Crystal & Symmetry & Functional & Shear modulus G [GPa] & Young modulus [GPa] \\
\hline
Y2AlGe & #38 & DFT-r2SCAN & 56 & 135 \\
isoferroplatinum (FePt3) & - & DFT-r2SCAN & 96 & 255 \\